Calculated properties

compound  symmetry  case  theory  result
CsBa2O6At  #148  cell parameters taken from RbBa2O6At  HSE06  lowest zone-center optical phonon frequency (negative if imaginary) 73.81 cm^-1
K4Cu4SeS3  #44  -  r2SCAN  lowest zone-center optical phonon frequency (negative if imaginary) 60.17 cm^-1
HfZrO4  #119  P = 10 GPa  r2SCAN  lowest zone-center optical phonon frequency (negative if imaginary) 120.5 cm^-1; lattice thermal conductivity at 300 K, averaged over x, y and z 8.406 W/m·K; phonon thermal conductivity κph in the plane normal to c at 300 K 10.76 W/m·K; κph ∥ c at 300 K 3.704 W/m·K; mean phonon thermal conductivity κph at 300 K, excluding phonon-isotope scattering 8.438 W/m·K
Cu2CdSiSe4  Pmn21  -  PET-OMat-S (machine-learned potential)  lowest zone-center optical phonon frequency (negative if imaginary) 28.74 cm^-1
Zr2Ta2SiGe  Imma  +2% biaxial strain in the (001) plane  HSE06  lowest zone-center optical phonon frequency (negative if imaginary) 65.72 cm^-1
MoP  #63  -  HSE06  lowest zone-center optical phonon frequency (negative if imaginary) -32.65 cm^-1
Y3GaSe2  #71  (001) in-plane biaxial strain of +1%  PET-OMAD-S (machine-learned potential)  lowest zone-center optical phonon frequency (negative if imaginary) 86.66 cm^-1
hexagonal Pd2Ge  P-62m  -  SevenNet-l3i5 (machine-learned potential)  lowest zone-center optical phonon frequency (negative if imaginary) 37.19 cm^-1
InAlAsSb  Pmm2  -  MACE-MPA-0 (machine-learned potential)  lowest zone-center optical phonon frequency (negative if imaginary) 38.50 cm^-1
Al3BN2P2  #115  -  LDA  lowest zone-center optical phonon frequency (negative if imaginary) 168.8 cm^-1
Sr2IrH5  #107  under uniaxial strain of +1.2% in the [001] direction  r2SCAN  lowest zone-center optical phonon frequency (negative if imaginary) 113.6 cm^-1
Al3NbO7  Cmcm  -  r2SCAN+D3(BJ)-ATM  lowest zone-center optical phonon frequency (negative if imaginary) -162.2 cm^-1; average ε∞ 3.757; zero-frequency electronic refractive index (directional average) 1.938
Na5CuSb2  R-3m  -  PBEsol  lowest zone-center optical phonon frequency (negative if imaginary) 36.98 cm^-1
PdAuZn  #107  +2.25% (001) biaxial strain, out-of-plane dimension fixed  r2SCAN  lowest zone-center optical phonon frequency (negative if imaginary) 79.14 cm^-1
Zr4CO  #10  -  HSE06  lowest zone-center optical phonon frequency (negative if imaginary) 117.8 cm^-1
ThTeF2  #59  under uniaxial strain of -0.8% in the [001] direction  PET-OMat-S (machine-learned potential)  lowest zone-center optical phonon frequency (negative if imaginary) 55.51 cm^-1